Simulation summary

PbAcO₂I (space group P2₁/m) was studied in r²SCAN+rVV10, where its minimum Pb–O interatomic distance equals 2.31 angstrom, its minimum Ac–O interatomic distance equals 2.42 angstrom and its minimum Ac–I interatomic distance equals 3.50 angstrom. Sc₃Pt₂Ga (space group P4/mmm) was studied in r2SCAN, where its B0 equals 121 GPa. Within r²SCAN+rVV10, C₁₆H₁₃N₃S (space group P1̄) is found to have a Pugh's ductility index (B/G) of 2.60, a vl of 3.74 km/s, a vt of 1.89 km/s, a vm of 2.12 km/s, a Debye temperature (ΘD) of 294 K and a κL,min of 0.91 W/m-K. Within r²SCAN+U, PbMo(BO₃)₂ (space group R3̄) is found to have a volume per atom of 11.9 Å3/atom. Within r²SCAN+U, elpasolite Cs₂LiUCl₆ is found to have a VBM-referenced center of mass of the occupied Cl 3p partial DOS of -4.14 eV. PtCu₃Zn₄ (space group Pmma) was studied in r2SCAN, where its hyperbolic bandwidth equals 0.00 eV and its average interband dielectric loss factor ε″ over the 800–2500 nm band equals 34. GaWMoO₆ (space group Pc) was studied in r²SCAN+U shifted to the HSE06 gap, where its refractive index at 589 nm nearly normal to the bc plane equals 2.62, its refractive index along the b axis at 589 nm equals 2.67 and its index of refraction at 589 nm for light polarized 8° from the c-axis equals 2.79. Within r2SCAN, Mg₂NiIr₃Si₄ (space group P4̄m2) is found to have a volume per atom of 15.1 Å3/atom. Within r²SCAN+rVV10, orthorhombic germanium telluride is found to have a zz component of the Ge electric-field-gradient tensor in its principal axis system of 1.04 ×10²¹ V/m², a (Vxx − Vyy)/Vzz at the Ge site of 0.83, an absolute value of the nuclear quadrupole coupling constant of germanium of 4.95 MHz, a highest-frequency Ge NQR line of 0.777 MHz, a zz component of the Te electric-field-gradient tensor in its principal axis system of -4.35 ×10²¹ V/m² and a (Vxx − Vyy)/Vzz at the Te site of 0.02. YCoGa₆ (space group P4/mmm) was studied in r2SCAN, where its small-sphere absorption in water over the 400–700 nm range equals 12 μm²/μm³ and its small-sphere absorption in water over the 700–1350 nm range equals 5.2 μm²/μm³. TiVNi₆ (space group P6̄m2) was studied in r2SCAN, where its ε2^inter(0.5 eV) equals 37, its ε2^inter(0.75 eV) equals 35, its ε2^inter(1 eV) equals 56, its ε2^inter(1.25 eV) equals 52, its ε2^inter(1.5 eV) equals 50 and its ε2^inter(2 eV) equals 41. Within r2SCAN, V₄C₂SbAs (space group P6̄m2) is found to have a volume per atom of 12.7 Å3/atom. Within r²SCAN+rVV10 shifted to the HSE06 gap, Rb₂CaYbSb₂ (space group P4̄m2) is found to have a n(0) of 2.31, an optical dielectric constant of 5.35, an index of refraction at 589 nm of 2.63, a long-wavelength birefringence of 0.054, a birefringence value (Δn) at λ = 589 nm of 0.128 and a direct optical absorption onset E_onset at 1 μm⁻¹ of 1.97 eV. SrNi₄SbAs₂ (space group P4/mmm) was studied in r2SCAN, where its average partial charge on strontium by Bader partitioning equals 1.44 e, its average partial charge on nickel by Bader partitioning equals -0.02 e, its average partial charge on antimony by Bader partitioning equals 0.17 e and its average partial charge on arsenic by Bader partitioning equals -0.76 e. Within r²SCAN+U, Ba₃MnMo₂O₉ (space group C2) is found to have a Pugh's ductility index (B/G) of 1.87, a vl of 5.93 km/s, a vt of 3.31 km/s, a vm of 3.68 km/s, a Debye temperature (ΘD) of 457 K and a κL,min of 1.2 W/m-K. NaSi₂BO₆ (space group C2/c) was studied in r2SCAN, where its electron band mass equals 0.54 mₑ.